At the HSE06-D3(BJ)//r²SCAN+rVV10 with a CCSD(T) cluster correction level, the etch step (*Si)GeH3 + H2O(g) → *SiH + GeH3(OH)(g) (H2O breaking the last Ge-Si back bond) on slab of Si(111) whose top-layer atoms are each capped with one H (supercell cross-section 1.15 nm²) (remark: not checked against measurements) shows a ΔE_ads prior to reaction (< 0 when bound) of -0.10 eV, a relative energy of the separated products (separated reactants = 0) of 0.44 eV, a final-state energy relative to the separated reactants (products still adsorbed) of 0.21 eV and a desorption energy E_des of the volatile product of 0.24 eV.

According to RPBE//r²SCAN+rVV10, the etch step HF(g) → F (on 1 Zr) + H (on 1 O) (HF splitting its H-F bond, starting over Zr and O) on bare (-111) surface of monoclinic ZrO2 (1.33 nm^2 surface supercell) (remark: not checked against measurements) has a ΔE_ads before reaction (negative if bound) of 0.06 eV and a ΔE_rxn (separated reactants → product) of -1.39 eV.

According to r²SCAN+rVV10, the etch step (*C)3SiH + HCl(g) → (*C)3SiCl + H2(g) (HCl replacing H) on (0001)-oriented 4H-SiC in which every outermost silicon atom carries one hydrogen atom (supercell cross-section 0.98 nm²) (remark: not checked against measurements; on the hexagonally stacked one of this polytype's two terraces) has a ΔE_ads prior to reaction (< 0 when bound) of -0.12 eV, a relative energy of the separated products (separated reactants = 0) of -0.98 eV, a final-state energy relative to the separated reactants (products still adsorbed) of -1.01 eV and a desorption energy E_des of the volatile product of 0.03 eV.

At the RPBE//r²SCAN+rVV10 level, the reaction GeH4(g) + H* → GeH3* + H2(g) (exchange with a surface group; the molecule's Ge atom gives one of its own H atoms to the leaving group, and takes the surface's) at a surface Si atom on H-covered Si(001)-2×1, with one Ge atom just under the site (2.36 nm² cell) (remark: not checked against measurements) shows an adsorption energy of the reactant before it reacts (negative values mean binding) of 0.18 eV, a reaction energy after desorption of the gaseous product, relative to the separated reactants of -0.10 eV, a reaction energy excluding product desorption (separated reactants to adsorbed products) of 0.05 eV and a desorption energy of the gas-phase product of -0.15 eV.

At the ωB97M-V//r²SCAN+rVV10 with a CCSD(T) cluster correction level, the reaction BCl3(g) + H* → BCl2* + HCl(g) (exchange with a surface group; the two bonds swap partners) at a surface Ge atom on Ge(001)-2x1:H (periodic surface cell, 2.56 nm²) (remark: not checked against measurements) shows an adsorption energy of the reactant before it reacts (negative values mean binding) of -0.24 eV, a reaction energy after desorption of the gaseous product, relative to the separated reactants of 0.40 eV, a reaction energy excluding product desorption (separated reactants to adsorbed products) of 0.21 eV and a desorption energy of the gas-phase product of 0.19 eV.

At the RPBE//r²SCAN+rVV10 level, the ligand transfer F* + SiCl4 → Cl* + SiFCl3, which hands Cl to a top Hf atom (originally bonded to 5 F and 3 O; already with 1 Cl in place of as many F) on fluorinated m-HfO2(-111), F areal density 18.3 × 10¹⁴ cm⁻² (1.31 nm^2 surface supercell) (remark: not checked against measurements; the starting surface has a lower form; the surface is metastable, as it has a lower form) shows a ΔE_ads before reaction (negative if bound) of 0.35 eV, a ΔEr from isolated reactants to desorbed products of 1.23 eV, an E(adsorbed products) − E(separated reactants) of 1.95 eV and a desorption energy of the volatile product of -0.72 eV.

According to r²SCAN+rVV10, the ligand transfer F* + Hhfac → hfac* + HF, which hands hfac to a top In atom (originally bonded to 6 F) on (01-12) surface of InF3 (1.17 nm^2 surface supercell) (remark: not checked against measurements) has a ΔE_ads before reaction (negative if bound) of -0.94 eV, an E(adsorbed products) − E(separated reactants) of -0.77 eV and a ΔE_rxn (separated reactants → separated products, lowest-energy surface configuration found) of -0.40 eV.

According to rev-vdW-DF2//r²SCAN+rVV10, the ligand transfer F* + SnCl4 → Cl* + SnFCl3, which hands Cl to a top Zn atom (originally bonded to 4 F and 1 O) on fluorinated wurtzite ZnO (10-10) surface with an F coverage of 11.9 nm⁻² (1.34 nm^2 surface supercell) (remark: not checked against measurements; the surface is metastable, as it has a lower form) has a ΔE_ads before reaction (negative if bound) of -0.68 eV, a ΔEr from isolated reactants to desorbed products of -0.22 eV, an E(adsorbed products) − E(separated reactants) of -0.89 eV and a desorption energy of the volatile product of 0.68 eV.

At the HSE06-D3(BJ)//r²SCAN+rVV10 level, the etch step CHF3(g) → CHF2 (on 1 N) + F (on 1 Si), with the surface's N-Si parted (CHF3 breaking its C-F bond) on clean (10-10) face of beta-Si3N4 (supercell cross-section 1.32 nm²) (remark: not checked against measurements) shows a ΔE_ads prior to reaction (< 0 when bound) of -0.49 eV and a ΔE (separated reactants → product) of -4.60 eV.

At the ωB97M-V//r²SCAN+rVV10 with a CCSD(T) cluster correction level, the reaction PH3(g) + H* → PH2* + H2(g) (exchange with a surface group; the two bonds swap partners) at a surface Sn atom next to Ge on H-covered Ge(001)-2×1 (2.56 nm² cell) (remark: not checked against measurements) shows an adsorption energy of the reactant before it reacts (negative values mean binding) of -0.22 eV, a reaction energy after desorption of the gaseous product, relative to the separated reactants of -0.40 eV, a reaction energy excluding product desorption (separated reactants to adsorbed products) of -0.46 eV and a desorption energy of the gas-phase product of 0.06 eV.

According to r²SCAN+rVV10, the reaction O-H* + RuCp2 → O-Ru(C5H5)* + CpH (first ligand exchange) on α-cristobalite SiO2(101) with 4.9 single Si-OH groups per nm² (periodic surface cell, 1.63 nm²) (remark: not checked against measurements) has an adsorption energy of the reactant before it reacts (negative values mean binding) of -0.83 eV, a reaction energy after desorption of the gaseous product, relative to the separated reactants of 2.24 eV, an energy of the separated products relative to the separated reactants, at the best site found of 1.93 eV, a reaction energy excluding product desorption (separated reactants to adsorbed products) of 0.36 eV and a desorption energy of the gas-phase product of 1.89 eV.

According to RPBE//r²SCAN+rVV10, the ligand transfer F* + SiHCl(CH3)2 → Cl* + SiHF(CH3)2, which hands Cl to a top Sn atom (originally bonded to 6 F) on (001) surface of SnF4 (1.65 nm^2 surface supercell) (remark: not checked against measurements) has a ΔE_ads before reaction (negative if bound) of -0.03 eV, a ΔEr from isolated reactants to desorbed products of -0.54 eV, an E(adsorbed products) − E(separated reactants) of -0.34 eV and a desorption energy of the volatile product of -0.21 eV.

At the RPBE//r²SCAN+rVV10 level, the reaction H2O(g) → OH* + H* (dissociative adsorption; OH goes to the Ga rest atom and H to the Ga adatom) at an adatom and the nearest rest atom (bare Ga and bare Ga) on Ga-adatom-stabilized clean GaN(0001)-(2×2) surface (periodic surface cell, 1.05 nm²) (remark: not checked against measurements) shows an adsorption energy of the reactant before it reacts (negative values mean binding) of -0.66 eV and a reaction energy ΔE, separated reactants → product of -0.99 eV.

At the r²SCAN+rVV10 level, the reaction Si2H6(g) → Si2H5* + H* (dissociative adsorption) at the two atoms of one dimer (bare Si and bare Si) on clean Si(001)-2×1 with a single Sn atom immediately beneath the site (periodic surface cell, 2.36 nm²) (remark: not checked against measurements) shows an adsorption energy of the reactant before it reacts (negative values mean binding) of -0.61 eV and a reaction energy ΔE, separated reactants → product of -2.44 eV.

According to HSE06-D3(BJ)//r²SCAN+rVV10, the reaction MoCl5 → MoCl4* + Cl* (dissociative adsorption) on bare (0001)-oriented α-Al2O3 substrate (periodic surface cell, 1.37 nm²) (remark: not checked against measurements) has an adsorption energy of the reactant before it reacts (negative values mean binding) of -3.32 eV and a reaction energy at the most stable site found, from separated reactants to product of -3.87 eV.

According to r²SCAN+rVV10, the etch step CH3Cl(g) → CH3 (on 1 Al and 1 N) + Cl (on 1 Al) (CH3Cl breaking its C-Cl bond) on bare AlN(10-10) slab (supercell cross-section 0.93 nm²) (remark: not checked against measurements) has a ΔE_ads prior to reaction (< 0 when bound) of -1.00 eV and a ΔE (separated reactants → product) of -2.80 eV.